RbMgCrF6 in Imma was studied in r2SCAN+U shifted to the HSE06 gap, where its E_onset (direct absorption, α = 1/μm) equals 5.45 eV, its calculated absorption onset relative to the band gap equals 0.32 eV, its E_onset (direct absorption, α = 10/μm) equals 7.96 eV, its α_direct at λ = 589 nm equals 0.00 per μm and its ideal PCE at 0.5 μm absorber thickness (direct transitions only) equals 0.0 %.

Within r2SCAN, AuPt₂Y₂ in P4/mbm, tetragonal is found to have a shear modulus μ of 33.3 GPa, a Young's modulus of elasticity of 91.1 GPa, a Poisson's ratio of 0.37, a crystallographic density Dx of 12 g/cm^3, an incompressibility K of 114 GPa and a universal anisotropy index (5G_V/GR + KV/KR − 6) of 0.97.

Within r2SCAN+U, weberite-type CrMgAg₂F₇ is found to have a shear modulus μ of 29.5 GPa, a Young's modulus of elasticity of 79.0 GPa, a Poisson's ratio of 0.34, a crystallographic density Dx of 4.94 g/cm^3, an incompressibility K of 80.8 GPa and a universal anisotropy index (5G_V/GR + KV/KR − 6) of 0.15.

MgMnO(AsO4) in P212121 was studied in r2SCAN+U, where its n(Mn 3d) per atom summed over filled states equals 4.9, its centroid of the occupied Mn 3d PDOS (E_VBM = 0) equals -3.59 eV, its n(As 4s) per atom summed over filled states equals 0.5, its centroid of the occupied As 4s PDOS (E_VBM = 0) equals -9.64 eV, its n(As 4p) per atom summed over filled states equals 1.2 and its centroid of the occupied As 4p PDOS (E_VBM = 0) equals -5.90 eV.

Within r2SCAN, Hf₇SrO₁₅ in P1̄, triclinic is found to have a stiffness matrix element C24 of 1.8 GPa, a stiffness matrix element C25 of -4.9 GPa, a stiffness matrix element C26 of 4.1 GPa, a stiffness matrix element C34 of 0.0 GPa, a stiffness matrix element C35 of -10.2 GPa and a stiffness matrix element C36 of 5.6 GPa.

Within r2SCAN+rVV10, C6H9IO4 in P212121 is found to have an avg. Bader vol. (C) of 6.5 Å³, an avg. Bader vol. (H) of 5.1 Å³, an avg. Bader vol. (O) of 14.2 Å³ and an avg. Bader vol. (I) of 42.7 Å³.

VMo2B4 in Immm was studied in r2SCAN, where its avg. Bader vol. (V) equals 8.2 Å³, its avg. Bader vol. (Mo) equals 12.5 Å³ and its avg. Bader vol. (B) equals 7.9 Å³.

Within HSE06, trivanadium heptaoxide (V₃O₇) in Pmmn, orthorhombic is found to have a calculated minimum direct band gap of 2.43 eV.

Within r2SCAN, ZnCaBa in I4mm, tetragonal is found to have a formation energy of -0.14 eV atom⁻¹.

Within r2SCAN, Sr2NiCuGa2 in Ibam is found to have a free-carrier plasma frequency of 3.49 eV, a root mean square (RMS) electron velocity on the Fermi surface of 3.93 ×10⁵ m/s, an interconnect figure of merit ρλ of 17.0 ×10⁻¹⁶ Ω m², a smallest intraband plasma frequency of 2.41 eV, a largest intraband plasma frequency of 3.94 eV and a ρ0λ along the best axis of 13.2 ×10⁻¹⁶ Ω m².

Within r2SCAN, Ba3Pt4In2Ga2 in P-3m1 is found to have an avg. Bader vol. (Ba) of 27.2 Å³, an avg. Bader vol. (Pt) of 32.1 Å³, an avg. Bader vol. (In) of 21.5 Å³ and an avg. Bader vol. (Ga) of 21.0 Å³.

K2ZnPt2O6 in C2/m was studied in r2SCAN, where its mean net atomic charge of K from Bader analysis equals 0.86 e, its mean net atomic charge of Zn from Bader analysis equals 1.32 e, its mean net atomic charge of Pt from Bader analysis equals 1.54 e and its mean net atomic charge of O from Bader analysis equals -1.02 e.

Within r2SCAN, Sn₂RhCoLa in P4/nmm, tetragonal (remark: metallic, and in good metals electrons carry most of the heat) is found to have a bulk-to-shear modulus ratio of 2.30, a longitudinal sound velocity vL of 4.24 km s⁻¹, a S-wave velocity VS of 2.22 km s⁻¹, a Debye velocity of 2.49 km s⁻¹, a Debye temperature θD of 268 K and a lower limit of lattice thermal conductivity of 0.63 W/mK.

Within HSE06, C₁₇H₂₃Cl₂N₃O₂Zn in P1, triclinic is found to have a calculated band gap Eg of 3.83 eV.

Within r2SCAN, Au₂PdBa₂ in C2/m, monoclinic is found to have a calculated energy gap including spin-orbit interaction of 0.00 eV.

Zr₂CoSrN₄ in Cmcm, orthorhombic was studied in r2SCAN, where its principal EFG component Vzz at the Sr site equals -4.69 ×10²¹ V/m², its asymmetry parameter of the electric field gradient at Sr equals 0.07, its size of the Sr NMR quadrupolar coupling CQ equals 34.6 MHz, its highest nuclear quadrupole resonance frequency of strontium equals 5.76 MHz, its principal EFG component Vzz at the Co site equals 3.13 ×10²¹ V/m² and its asymmetry parameter of the electric field gradient at Co equals 0.93.

NiZr₃P₂ in Pnma, orthorhombic was studied in r2SCAN, where its n(Zr 4d) per atom summed over filled states equals 3.2, its occupied Zr 4d band centre relative to EF equals -2.38 eV, its n(Ni 3d) per atom summed over filled states equals 8.8, its occupied Ni 3d band centre relative to EF equals -2.68 eV, its n(P 3p) per atom summed over filled states equals 3.8 and its occupied P 3p band centre relative to EF equals -4.43 eV.

AlGaCa₂ in Cmcm, orthorhombic was studied in r2SCAN, where its lightness in the CIE L*a*b* color space equals 80, its CIE a* equals 0.00, its color parameter b* equals 4 and its chroma in the CIE L*a*b* colour space equals 4.

Within r2SCAN, InZnHf₂ in P4/mmm, tetragonal is found to have a mean net atomic charge of Hf from Bader analysis of 0.86 e, a mean net atomic charge of Zn from Bader analysis of -0.77 e and a mean net atomic charge of In from Bader analysis of -0.95 e.

Within r2SCAN+rVV10, CsSbS₆ in P2₁/c, monoclinic is found to have a size of the Sb NMR quadrupolar coupling CQ of 357 MHz and a highest nuclear quadrupole resonance frequency of antimony of 107 MHz.

In₂TlMg₃Gd₃ in P6̄2m, hexagonal was studied in r2SCAN, where its N_5d(EF) of Gd in states/(eV·Gd atom) equals 0.21, its N_4f(EF) of Gd in states/(eV·Gd atom) equals 0.013, its N_6s(EF) of Tl in states/(eV·Tl atom) equals 0.003, its N_6p(EF) of Tl in states/(eV·Tl atom) equals 0.089, its N_5s(EF) of In in states/(eV·In atom) equals 0.002 and its N_5p(EF) of In in states/(eV·In atom) equals 0.11.

SnZnAu₄Mg₂ in R3̄m, rhombohedral was studied in r2SCAN, where its n(Au 5d) per atom summed over filled states equals 9.8, its occupied Au 5d band centre relative to EF equals -5.10 eV, its n(Zn 3d) per atom summed over filled states equals 10, its occupied Zn 3d band centre relative to EF equals -7.82 eV, its n(Sn 5s) per atom summed over filled states equals 1.7 and its occupied Sn 5s band centre relative to EF equals -7.52 eV.

PbPdPu in P6₃/mmc, hexagonal was studied in r2SCAN, where its nearest-neighbour bond length d(Pd–Pb) equals 2.89 angstrom and its Pu–Pu nearest-neighbor distance equals 3.10 angstrom.

Ga₄Rh₃Mn in P4/mmm, tetragonal was studied in r2SCAN (remark: metallic, and in good metals electrons carry most of the heat), where its bulk-to-shear modulus ratio equals 2.42, its longitudinal sound velocity vL equals 5.08 km s⁻¹, its S-wave velocity VS equals 2.62 km s⁻¹, its Debye velocity equals 2.93 km s⁻¹, its Debye temperature θD equals 365 K and its lower limit of lattice thermal conductivity equals 1.0 W/mK.